Au replacing Pt (site 3 of 3) in Nb1 Pt5 V4 (space group P4/mmm, tetragonal) (20% Au) was studied in TM, where its density of states within about 0.4 eV of the Fermi level equals 0.893 states/eV per atom.
Within r²SCAN+rVV10, In substituting for V in corundum-type V2O3 (space group R-3c) (1 in 16) is found to have a density of states within about 0.4 eV of the Fermi level of 0.435 states/eV per atom, a spin polarisation near the Fermi level of 99.36 %, a net spin moment of the cell of 30 μB and a largest spin moment on one atom of 1.702 μB.
Within TM, IrInO4 (space group I41md) is found to have a density of states within about 0.4 eV of the Fermi level of 0.565 states/eV per atom.
As replacing Sn in ordered Ta0.5Nb0.5Sn2 (space group I4/mcm, tetragonal) (1 in 16) was studied in PBEsol+SOC, where its density of states within about 0.4 eV of the Fermi level equals 0.570 states/eV per atom.
Within rVV10, Cl replacing S (next to 3 Hf) in Hf1 S2 Se2 Ta1 (space group P3m1, trigonal) (1 in 8) is found to have a density of states within about 0.4 eV of the Fermi level of 0.439 states/eV per atom.
As substituting for Ge in ScGe (space group Cmcm) (25% As) was studied in DFT-r2SCAN, where its density of states within about 0.4 eV of the Fermi level equals 0.396 states/eV per atom.
CaLaGaSi (space group Amm2) was studied in HSE12s, where its density of states within about 0.4 eV of the Fermi level equals 0.401 states/eV per atom.
Within DFT-r2SCAN, Hf14 Ir20 Pd1 Sc14 (space group R3, rhombohedral) is found to have a density of states within about 0.4 eV of the Fermi level of 0.335 states/eV per atom.
Within mBEEF, Ir7 Rh1 (space group Fm-3m, cubic) is found to have a density of states within about 0.4 eV of the Fermi level of 0.970 states/eV per atom.
Ca4 Cu1 Ir1 (space group C2/c, monoclinic) was studied in DFT-r2SCAN, where its density of states within about 0.4 eV of the Fermi level equals 0.500 states/eV per atom.
Within DFT-HSE06, S substituting for C (site 5 of 8) in TaNbC2 (space group R3m) (12.5% S) is found to have a density of states within about 0.4 eV of the Fermi level of 0.272 states/eV per atom.
Within DFT (LDA), Heusler MnCo2Si (space group Fm-3m, cubic) is found to have a density of states within about 0.4 eV of the Fermi level of 0.529 states/eV per atom, a spin polarisation near the Fermi level of 20.69 % and a largest spin moment on one atom of 2.864 μB. In the lab, it shows an ordered moment of 3.6 μB (L21, for Mn).
A neutral Nb-on-Co antisite defect (site 6 of 6) in Co8 Mo1 Nb3 (space group Cm, monoclinic) (36-atom cell) was studied in DFT-PBEsol, where its density of states within about 0.4 eV of the Fermi level equals 1.404 states/eV per atom.
Co substituting for Ge in Y5Ge3 (space group P63/mcm) (8.33% Co) was studied in r²SCAN+SOC, where its density of states within about 0.4 eV of the Fermi level equals 0.595 states/eV per atom.
IrGe4 (space group P3121) was studied in r²SCAN+rVV10, where its density of states within about 0.4 eV of the Fermi level equals 0.214 states/eV per atom.
Zr replacing Y in C1 S1 Sc1 Y1 (space group R3m, rhombohedral) (1 in 13) was studied in DFT-PBEsol, where its density of states within about 0.4 eV of the Fermi level equals 0.096 states/eV per atom.
Br replacing Te in Te2 V1 Zr6 (space group P-62m, hexagonal) (25% Br) was studied in SOGGA, where its density of states within about 0.4 eV of the Fermi level equals 0.907 states/eV per atom.
Within HISS, Ca1 Co1 Ge2 Pd1 (space group I-4m2, tetragonal) is found to have a density of states within about 0.4 eV of the Fermi level of 0.315 states/eV per atom, a spin polarisation near the Fermi level of 5.06 % and a largest spin moment on one atom of 1.896 μB.
Ga6 Y1 (space group P4/nbm, tetragonal) was studied in HISS, where its density of states within about 0.4 eV of the Fermi level equals 0.153 states/eV per atom.
Within DFT-HSE06, TiNbCN (space group I41md) is found to have a density of states within about 0.4 eV of the Fermi level of 0.253 states/eV per atom.
Co1 Mo1 Ti1 V1 (space group P4mm, tetragonal) was studied in DFT-HSE06, where its density of states within about 0.4 eV of the Fermi level equals 0.503 states/eV per atom.
Within DFT (LDA), P replacing C (site 3 of 3) in Al2 C2 Ti3 V1 (space group P-3m1, trigonal) (8.33% P) is found to have a density of states within about 0.4 eV of the Fermi level of 0.495 states/eV per atom.
A neutral Hf-on-V antisite in HfVMn4 (space group F-43m) (24-atom cell) was studied in DFT (LDA), where its density of states within about 0.4 eV of the Fermi level equals 1.541 states/eV per atom, its spin polarisation near the Fermi level equals 12.05 %, its net spin moment of the cell equals 9.214 μB and its largest spin moment on one atom equals 0.708 μB.
Within MS-PBEl, Ag1 Ba1 Mg2 Si1 (space group Fmm2, orthorhombic) is found to have a density of states within about 0.4 eV of the Fermi level of 0.435 states/eV per atom.
Within mBEEF, Au1 Ni1 Te4 (space group P2/m, monoclinic) is found to have a density of states within about 0.4 eV of the Fermi level of 0.502 states/eV per atom.
RuCoNi2Al4 (space group Pmm2) was studied in DFT-r2SCAN (remark: doubtful: the average over energy may be far from the value at the Fermi level itself, and can even change the other way), where its density of states within about 0.4 eV of the Fermi level equals 0.439 states/eV per atom.
Al3 In2 Pd1 Y3 (space group P31m, trigonal) was studied in DFT-HSE06, where its density of states within about 0.4 eV of the Fermi level equals 0.248 states/eV per atom.
Within HSE03, ordered Ta0.5Nb0.5Zn (space group P4mm, tetragonal) is found to have a density of states within about 0.4 eV of the Fermi level of 0.699 states/eV per atom and an energy of mixing from TaZn and NbZn in the P4/nmm structure of -1.205 meV/atom.
A neutral Au vacancy (next to 8 Au, 1 Hf and 3 In) in Au6 Hf1 In1 (space group C2/m, monoclinic) (32-atom cell) was studied in r²SCAN+SOC, where its density of states within about 0.4 eV of the Fermi level equals 0.268 states/eV per atom.
Nb replacing Zr (3-fold site) in C1 Mo1 N1 Zr1 (space group P3, trigonal) (1 in 9) was studied in AM05, where its density of states within about 0.4 eV of the Fermi level equals 0.427 states/eV per atom.
Within rVV10, Hf2 Nb1 S8 Zr1 (space group Pm, monoclinic) is found to have a density of states within about 0.4 eV of the Fermi level of 0.330 states/eV per atom, a shear modulus (Hill average) of 26.73 GPa, a Young's modulus (Hill average) of 65.99 GPa and a Poisson's ratio (Hill average) of 0.234.
C1 Hf1 N2 Zr2 (space group I4/mmm, tetragonal) was studied in LAK, where its density of states within about 0.4 eV of the Fermi level equals 0.242 states/eV per atom.